Computed values

the reaction Ru(CH2CHCHCH2)(PhEt)* → Ru(PhEt)* + CH2CHCHCH2* on Ru(0001) precovered with 7.5 NH per nm², 1.59 nm² cell, PhEt: ethylbenzene
functional: optB88-vdW//rev-vdW-DF2
remark: the same calculation in rev-vdW-DF2 missed its lab check on clean surfaces' barriers; an adsorbate's ring lies on the surface, and has nearly left its metal; the layer has a lower arrangement that the search missed; the barrier may be far too high, as the path may not begin at the reactant's lowest pose; a lower path may have been missed; only an estimate, as no saddle converged
activation barrier from the adsorbed reactant: 1.69 eV

the reaction CH3CH2OH* → CH2CH2OH* + H* on Mo(110) precovered with 10.7 O per nm², 1.12 nm² cell
functional: optB88-vdW//rev-vdW-DF2
remark: the same calculation in rev-vdW-DF2 missed its lab check on clean surfaces' barriers; the layer has a lower arrangement that the search missed; the layer rearranges into a higher form than its reference, and a lower one may exist
activation barrier from the adsorbed reactant: 1.13 eV
energy of the transition state less that on the clean surface, both relative to the gas: 0.14 eV

reaction Al(Me-amd)* → Al* + Me-amd* on Al/Cu-terminated θ-CuAl2(101), Me-amd: N,N'-dimethylacetamidinate
functional: RPBE//rev-vdW-DF2
activation barrier from the adsorbed reactant: 0.83 eV